orthorhombic intermetallic CsCaBi (space group Pnma, orthorhombic) | HSE06 | calculated minimum direct band gap 1.74 eV
monoclinic BrInLa2Se4 (space group C2/m, monoclinic) | HSE06 | calculated minimum direct band gap 1.16 eV